First-principles data

When trigonal LaRuIn intermetallic (space group P31m) is calculated with hybrid DFT (HSE06), the density of states N(E) averaged over approximately EF ± 0.4 eV is 0.582 states/eV per atom. We ran PET-OMat-S (machine-learned potential) on a neutral Ni-on-Ru antisite in tetragonal RuCoNiAl intermetallic (space group I-4m2) (32-atom supercell, elemental reference states) and found that its ΔEf is -0.49 eV. When the (001) surface of LaAuS2 (space group Pmma) (5.8 Å film) is calculated with DFT (r2SCAN), the calculated Eg^dir is 1.408 eV. When a neutral Pd vacancy (site 3 of 5) in WMnPd14 (space group P4/mmm) (32-atom cell) is calculated with r²SCAN+rVV10, the density of states N(E) averaged over approximately EF ± 0.4 eV is 0.981 states/eV per atom, the spin polarization near the Fermi level is -3.79 %, the total magnetization of the cell is 9.35 μB and the maximum local spin moment is 4.236 μB. We ran SevenNet-0 (machine-learned potential) on the (010) surface plane of monoclinic ruthenium copper oxide (RuCuO₄) (space group P2₁/c) (8.7 Å thin film) and found that its surface formation energy is 0.45 J/m². When tetragonal barium strontium sulfide (BaSr₃S₄) (space group P4/mmm) is calculated with PET-MAD-S 1.6+D3(BJ) (machine-learned potential), the atomic volume is 28.7 A^3/atom. We ran DFT (PBEsol) on K substituting for Sr in Sr2H3NO6 (space group P-62m) (1 in 4) and found that its total magnetization of the cell is 1 μB and its maximum local spin moment is 0.125 μB. When the (100) surface plane of tetragonal barium iron rhodium arsenide (BaFeRhAs₂) (space group I-4m2) (4.0 Å thin film) is calculated with hybrid DFT (HSE06), the net magnetic moment μ is 0.74 μB per atom. When a neutral interstitial N atom in anti-Th3P4-type Yb₄As₃ (28-site supercell) is calculated with DFT (r2SCAN), the density of states N(E) averaged over approximately EF ± 0.4 eV is 0.453 states/eV per atom. We ran HSEsol on the (11-20) surface plane of rhombohedral PtCu₆ intermetallic (space group R-3) (10.2 Å thin film) and found that its electron work function is 4.45 eV. We ran DFT (PBEsol) on monoclinic La₃Ni₇Cu₂ intermetallic (space group C2/m) (remark: doubtful: it relaxed to a cell whose proportions differ from the given one's by over 8%) and found that its E_f is -0.30 eV atom⁻¹. We ran MS0 on a Ga atom occupying a Mn lattice site in tetragonal cesium lithium manganese telluride (CsLiMnTe₂) (space group I-4m2) (substituted fraction x = 1/5) (remark: not the ground state) and found that its total magnetization of the cell is 19 μB and its maximum local spin moment is 4.384 μB. When a (11-20) film of gadolinium copper oxide (GdCuO₂) (approximately 7 Å thick, indexed in the ordered unit cell, with Co on the outermost Gd sites) is calculated with DFT (r2SCAN), the VBM depth below vacuum is 5.25 eV. We ran DFT (PBEsol) on a P atom occupying a Te lattice site (next to 2 Hg and 2 Mg) in monoclinic magnesium cadmium mercury telluride (Mg₂Cd₂HgTe₅) (space group Cm) (substituted fraction x = 1/15) and found that its ΔE_sub is 1.43 eV. We ran SOGGA on an Ir atom occupying a Pt lattice site (next to 1 Al, 2 Ge, 4 Pt and 4 Sc) in orthorhombic scandium platinum aluminum germanide (Sc₂Pt₄AlGe) (space group Amm2) (substituted fraction x = 1/12) and found that its density of states N(E) averaged over approximately EF ± 0.4 eV is 0.348 states/eV per atom. We ran hybrid DFT (HSE06) on the (110) surface plane of tetragonal NiAgAl₂ intermetallic (space group P4/mmm) (12.3 Å thin film) (remark: doubtful: it includes the strain energy of another functional's geometry) and found that its surface formation energy is 1.26 J/m². We ran r²SCAN+D3(BJ)-ATM on In substituting for Si (5-fold site) in SrCuSi3 (space group I4mm) (1 in 27) and found that its ΔE_sub is 0.41 eV. We ran DFT (r2SCAN) on a P atom occupying a Ge lattice site (site 1 of 5) in monoclinic Sn₃Si₅C₃Ge₅ (space group Pm) (substituted fraction x = 1/10) and found that its ΔE_sub is -0.17 eV. We ran hybrid DFT (HSE06) on a Cl atom occupying a P lattice site (site 3 of 8) in trigonal tantalum niobium molybdenum phosphide (TaNbMo₂P₄) (space group P3m1) (doped with 12.5% chlorine) and found that its density of states N(E) averaged over approximately EF ± 0.4 eV is 0.338 states/eV per atom. When tetragonal Co₂CuAg₄Al intermetallic (space group P4mm) is calculated with EAM (force field), the Hill shear modulus is 43.83 GPa, the aggregate Young's modulus Y (VRH) is 118.2 GPa, the maximum zone-centre vibrational frequency of the computational cell is 274.7 cm⁻¹, the Poisson's ratio (Hill) is 0.348, the speed of sound (longitudinal, polycrystalline) is 4.619 km s⁻¹ and the polycrystalline transverse sound velocity is 2.228 km s⁻¹. When a neutral interstitial H atom in hexagonal SrMg₃Ag₂ intermetallic (space group P6/mmm) (36-site supercell) is calculated with DFT (PBEsol), the density of states N(E) averaged over approximately EF ± 0.4 eV is 0.486 states/eV per atom. We ran DFT (PBEsol) on cubic MgPtIn intermetallic (space group F-43m) and found that its bulk modulus is 92 GPa. When a Fe atom occupying an In lattice site in hexagonal yttrium indate (space group P6₃cm) (substituted fraction x = 1/6) is calculated with r²SCAN+rVV10 (remark: doubtful: it includes the strain energy of another functional's geometry), the ΔE_sub is 0.47 eV. We ran DFT (r2SCAN) on a Si atom occupying an Al lattice site in orthorhombic ruthenium aluminum boride (Ru₃Al₂B₂) (space group Cmmm) (substituted fraction x = 1/10) and found that its lattice parameter a is 3.025 Å, its b-axis lattice constant is 17.61 Å, its c is 2.911 Å, its average bond length at the dopant site (14 nearest neighbors) is 2.706 Å and its change in average atomic volume is -0.451 %. When the (001) surface of La2AsSe (space group I41/amd) (6.1 Å film) is calculated with r²SCAN+SOC, the surface formation energy is 0.64 J/m². We ran DFT (r2SCAN) on a neutral vacant Pt site in tetragonal molybdenum chromium platinum nitride (Mo₂CrPtN) (space group P4/mmm) (30-atom supercell, elemental reference states) (remark: doubtful) and found that its ΔEf is 2.57 eV. We ran DFT (r2SCAN) on LuInSc2Tl4Se8 (space group C2/m) and found that its mean separation ⟨d⟩ between lutetium and its 6 closest neighbors is 2.809 Å and its mean separation ⟨d⟩ between indium and its 6 closest neighbors is 2.788 Å. When the (11-20) surface plane of trigonal niobium tungsten aluminum nitride (NbW₂AlN₄) (space group P3m1) (4.5 Å thin film) is calculated with r²SCAN+SOC (remark: doubtful: the gap is so narrow that the bands may be crossed or inverted), the calculated band gap is 0.08 eV. When a Cu atom occupying a Co lattice site in tetragonal cobalt gold sulfide (Co₂AuS₄) (space group I4₁/amd) (substituted fraction x = 1/8) is calculated with AM05, the density of states N(E) averaged over approximately EF ± 0.4 eV is 0.500 states/eV per atom. When Sc substituting for Ta in TaPd (space group P4/nmm) (1 in 16) is calculated with DFT (r2SCAN), the density of states N(E) averaged over approximately EF ± 0.4 eV is 0.473 states/eV per atom. We ran DFT (PBEsol) on the (101) surface plane of tetragonal hafnium molybdenum germanide (Hf₄MoGe₃) (space group I4/mcm) (11.7 Å thin film) and found that its electron work function is 3.86 eV. When a (110) film of MgAgBi intermetallic (~12 Å thick, outermost Ag replaced by Au) is calculated with hybrid DFT (HSE06), the calculated band gap is 0.00 eV.